Within ωB97X-D3(BJ), the homogeneous gas-phase protolytic reaction between Nb(CH₃)₃Cl₂ and HCOOH producing Nb(HCOO)(CH₃)₂Cl₂ and CH₄ is found to have an activation entropy at 298 K and 1 bar (from separated reactants, singlet path) of -199.9 J/(mol K) and a zero-point contribution to the activation enthalpy (from separated reactants, singlet path) of 1.5 kJ/mol. Within ωB97X-D3(BJ), the gas-phase protolysis VOCl3 + N2H4 → VO(NH2NH)Cl2 + HCl is found to have an activation entropy at 298 K and 1 bar (from separated reactants, singlet path) of -183.6 J/(mol K) and a zero-point contribution to the activation enthalpy (from separated reactants, singlet path) of 2.6 kJ/mol. Within ωB97X-D3(BJ), the gas-phase protolysis Mo(N(CH3)2)4 + (CH3)3CNH2 → Mo((CH3)3CNH)(N(CH3)2)3 + HN(CH3)2 is found to have an activation entropy at 298 K and 1 bar (from separated reactants, singlet path) of -196.0 J/(mol K) and a zero-point contribution to the activation enthalpy (from separated reactants, singlet path) of -0.7 kJ/mol. the homogeneous gas-phase protolytic reaction between RhF₆ and H₂O₂ producing Rh(OOH)F₅ and HF was studied in ωB97X-D3(BJ), where its activation entropy at 298 K and 1 bar (from separated reactants, quartet path) equals -117.0 J/(mol K) and its zero-point contribution to the activation enthalpy (from separated reactants, quartet path) equals -2.6 kJ/mol. Within ωB97X-D3(BJ), the gas-phase protolysis BCl2OCH3 + CH3OH → BCl(OCH3)2 + HCl is found to have an activation entropy at 298 K and 1 bar (from separated reactants, singlet path) of -170.8 J/(mol K) and a zero-point contribution to the activation enthalpy (from separated reactants, singlet path) of -1.7 kJ/mol. ligand exchange between RuF₅ and SiH₃N(CH₃)₂ to give Ru(N(CH₃)₂)F₄ and SiH₃F in the gas phase was studied in ωB97X-D3(BJ), where its activation entropy at 298 K and 1 bar (from separated reactants, quartet path) equals -205.9 J/(mol K) and its zero-point contribution to the activation enthalpy (from separated reactants, quartet path) equals 10.5 kJ/mol. the gas-phase reaction SiCl(CH₃)₂(N(CH₃)₂) + HCl = SiCl₂(CH₃)(N(CH₃)₂) + CH₄ was studied in ωB97X-D3(BJ), where its activation entropy at 298 K and 1 bar (from separated reactants, singlet path) equals -151.4 J/(mol K) and its zero-point contribution to the activation enthalpy (from separated reactants, singlet path) equals 7.7 kJ/mol. the vapor-phase ligand metathesis of Co(CH₂CHCH₂)(CO)₃ with AlH(CH₃)₂ giving CoH(CO)₃ and Al(CH₂CHCH₂)(CH₃)₂ was studied in ωB97X-D3(BJ) (ωB97X-V for some structures), where its activation entropy at 298 K and 1 bar (from separated reactants, singlet path) equals -170.6 J/(mol K) and its zero-point contribution to the activation enthalpy (from separated reactants, singlet path) equals -0.5 kJ/mol.